MS2 gives ordered Ge0.5Sn0.25Si0.25O2 in P-1 (remark: doubtful: it includes the strain energy of another functional's geometry) a mixing enthalpy with respect to P21/c GeSiO4 and P21/c GeSnO4 of 37.27 meV atom⁻¹.